Simulation summary

AlMo2Nb2C3 (P63/mmc, hexagonal), tungsten dopant on a molybdenum site (W_Mo), 25% W doping by DFT-LDA => electronic DOS in a window of about ±0.4 eV centered on the Fermi energy 0.460 states/eV per atom
Au3Ag7Zn (P3), neutral Zn-on-Ag antisite (next to 9 Ag and 3 Au), 33-atom cell by DFT-LDA (remark: doubtful) => electronic DOS in a window of about ±0.4 eV centered on the Fermi energy 0.258 states/eV per atom
Cu6YO8 (Fm-3m, cubic), neutral missing yttrium atom (V_Y), 60-atom supercell by LDA+U => electronic DOS in a window of about ±0.4 eV centered on the Fermi energy 0.492 states/eV per atom
Hf2IrSi2 (C2/m), Zn substituting for Si, 1 in 12 by HSEsol => electronic DOS in a window of about ±0.4 eV centered on the Fermi energy 0.236 states/eV per atom
SnGe (R3m, rhombohedral), neutral missing tin atom (V_Sn) (site 4 of 7), 42-atom supercell by HSE06 hybrid DFT => electronic DOS in a window of about ±0.4 eV centered on the Fermi energy 0.168 states/eV per atom
Ta3B2 (P4/mbm) by OFR2 => electronic DOS in a window of about ±0.4 eV centered on the Fermi energy 0.283 states/eV per atom
Al2Cu2PdFeHf2 (Pmm2, orthorhombic) by r2SCAN meta-GGA => electronic DOS in a window of about ±0.4 eV centered on the Fermi energy 0.430 states/eV per atom, highest spin magnetic moment among all atomic sites 1.960 Bohr magnetons
Al2Cu3Y (Cmcm, orthorhombic) by DFT (PBEsol) => electronic DOS in a window of about ±0.4 eV centered on the Fermi energy 0.427 states/eV per atom
Ca2Cu3Ga (P63/mmc), neutral Ga vacancy, 36-atom cell by DFT (PBEsol) => electronic DOS in a window of about ±0.4 eV centered on the Fermi energy 0.477 states/eV per atom
Nb3Ti3Ge4 (C2, monoclinic), antimony dopant on a germanium site (Sb_Ge) (site 2 of 3), 1 in every 12 substituted by HSE06 hybrid DFT => electronic DOS in a window of about ±0.4 eV centered on the Fermi energy 0.306 states/eV per atom
BiNbTi5Zr (Amm2, orthorhombic) by r2SCAN+SOC => electronic DOS in a window of about ±0.4 eV centered on the Fermi energy 1.118 states/eV per atom
Rh2MnTi3 (P4/mmm, tetragonal), tungsten dopant on a titanium site (W_Ti) (14-fold site), 1 in every 12 substituted by MS-PBEl => electronic DOS in a window of about ±0.4 eV centered on the Fermi energy 0.822 states/eV per atom
V9Se8 (P1, triclinic), chlorine dopant on a selenium site (Cl_Se) (site 2 of 8), 1 in every 16 substituted by r2SCAN+SOC => electronic DOS in a window of about ±0.4 eV centered on the Fermi energy 0.588 states/eV per atom
Ir2Zr2La (I4/mmm, tetragonal), neutral iridium self-interstitial (Ir_i), 25-atom supercell by r2SCAN-L => electronic DOS in a window of about ±0.4 eV centered on the Fermi energy 0.720 states/eV per atom
Mo7W (P4/mmm, tetragonal) by r2SCAN+SOC => electronic DOS in a window of about ±0.4 eV centered on the Fermi energy 0.594 states/eV per atom
ZnAg4Sr (P3m1, trigonal), yttrium dopant on a strontium site (Y_Sr), 1 in every 9 substituted by AM05 => electronic DOS in a window of about ±0.4 eV centered on the Fermi energy 0.413 states/eV per atom
ZnNiPtHf (I-4m2, tetragonal) by DFT (PBEsol) => electronic DOS in a window of about ±0.4 eV centered on the Fermi energy 0.486 states/eV per atom
Au4SrBa (P6/mmm, hexagonal), neutral missing strontium atom (V_Sr), 24-atom supercell by WC => electronic DOS in a window of about ±0.4 eV centered on the Fermi energy 0.282 states/eV per atom
dizirconium carbide (C2/m, monoclinic), chlorine dopant on a carbon site (Cl_C), 1 in every 12 substituted by r2SCAN meta-GGA => electronic DOS in a window of about ±0.4 eV centered on the Fermi energy 0.598 states/eV per atom
Mg2NiIn8 (P4/mmm), neutral Mg vacancy, 33-atom cell by r2SCAN meta-GGA => electronic DOS in a window of about ±0.4 eV centered on the Fermi energy 0.392 states/eV per atom
Pd2Ca3As4 (C2/m, monoclinic), neutral antisite calcium on the palladium sublattice (Ca_Pd), 36-atom supercell by DFT (PBEsol) => electronic DOS in a window of about ±0.4 eV centered on the Fermi energy 0.279 states/eV per atom
ZrNb5Au2 (P-4m2) by DFT (PBEsol) => electronic DOS in a window of about ±0.4 eV centered on the Fermi energy 1.065 states/eV per atom, mixing energy relative to Nb3Au and Zr3Au in the Pm-3n structure 3.321 meV atom⁻¹
delta′-dititanium nitride (I41/amd, tetragonal) by r2SCAN+D3(BJ) => electronic DOS in a window of about ±0.4 eV centered on the Fermi energy 0.447 states/eV per atom
fluorite-type Sn2Pt by MS2 => electronic DOS in a window of about ±0.4 eV centered on the Fermi energy 0.358 states/eV per atom
SnCo8Sc3 (P3m1, trigonal) by r2SCAN+rVV10 => electronic DOS in a window of about ±0.4 eV centered on the Fermi energy 0.859 states/eV per atom, spin polarization near the Fermi level -57.04 %, highest spin magnetic moment among all atomic sites 1.820 Bohr magnetons
Rh3ScB (Pm-3m, cubic), neutral missing rhodium atom (V_Rh), 35-atom supercell by HSE06 hybrid DFT => electronic DOS in a window of about ±0.4 eV centered on the Fermi energy 0.359 states/eV per atom
Ni3La4Sb8 (P-4m2, tetragonal), bismuth dopant on an antimony site (Bi_Sb) (site 3 of 4), 12.5% Bi doping by WC => electronic DOS in a window of about ±0.4 eV centered on the Fermi energy 0.585 states/eV per atom
PdPtLa2Mg4 (Amm2, orthorhombic), lutetium dopant on a lanthanum site (Lu_La) (next to 10 Mg and 3 Pd), 1 in every 6 substituted by r2SCAN+SOC => electronic DOS in a window of about ±0.4 eV centered on the Fermi energy 0.530 states/eV per atom
1T-titanium diselenide, germanium dopant on a titanium site (Ge_Ti), 1 in every 9 substituted by r2SCAN+rVV10 => electronic DOS in a window of about ±0.4 eV centered on the Fermi energy 0.266 states/eV per atom
AuInBaGe2 (I4mm, tetragonal), bismuth dopant on a germanium site (Bi_Ge), 1 in every 10 substituted by rev-vdW-DF2 => electronic DOS in a window of about ±0.4 eV centered on the Fermi energy 0.359 states/eV per atom
Sc2Pt5Ge (Pbam) by DFT (PBEsol) => electronic DOS in a window of about ±0.4 eV centered on the Fermi energy 0.554 states/eV per atom, GH 23.95 GPa, Hill-averaged Young's modulus 69.05 GPa, VRH Poisson's ratio 0.441
A15 Nb3Al (Pm-3n), Rh substituting for Al, 1 in 8 by HISS => electronic DOS in a window of about ±0.4 eV centered on the Fermi energy 0.837 states/eV per atom